Computed values

Calculations on WIr$_3$O$_8$ (C2/m) (-0.75% equibiaxial strain in (100)) with DFT-PBEsol yield an a of 9.248 Å, a lattice constant b of 6.224 Å, a unit-cell parameter c of 4.484 Å, a density ρ of 11.43 g/cm^3, a ⟨d$_{NN}$⟩ of 1.959 Å and a shortest center-to-vertex distance in the O coordination polyhedron of 1.947 Å.

Calculations on CdSn$_3$O$_4$ (P4mm) with PBE+D3(BJ) yield an a of 5.419 Å, a unit-cell parameter c of 4.597 Å, a density ρ of 6.551 g/cm^3 and a ⟨d$_{NN}$⟩ of 2.212 Å.

With DFT-PBEsol, we obtain for ferroelectric LiNbO3 (R3c) an a of 5.134 Å, a unit-cell parameter c of 13.83 Å, a density ρ of 4.667 g/cm^3, a ⟨d$_{NN}$⟩ of 1.917 Å, a shortest center-to-vertex distance in the Nb coordination polyhedron of 1.884 Å and a maximum first-shell bond length around niobium of 2.115 Å. When it is measured, a = 5.147, c = 13.856 Å (trigonal, distorted ilmenite type, single crystal) and the density is 4.7 g/cm³ (single crystal, Li-deficient).

Calculations on Ag9NiSn3 (P31m) with DFT-PBE yield an a of 8.044 Å and a unit-cell parameter c of 8.778 Å.